Within rev-vdW-DF2, 1L H-MoTe2 on polar 1L Ga2Te3 (α-In2Se3 type) (2×2 on √3×√3 cells, rotated by 30°, the polar layer strained to fit, the polar layer's dipole towards H-MoTe2, which lies on its fourfold side) (remark: not checked against measurements; rough, as the gap is nearly or fully closed) is found to have an electrostatic potential step (vacuum above minus below) of 0.689 V.
monolayer boron phosphide on a polar monolayer of α-In2Se3-type Ga2Se3 (2×2 on √3×√3 cells, rotated by 30°, the polar layer strained to fit, the polar layer's dipole towards boron phosphide, which lies on its fourfold side) was studied in optB86b-vdW (remark: not checked against measurements), where its electrostatic potential step (vacuum above minus below) equals 1.246 V.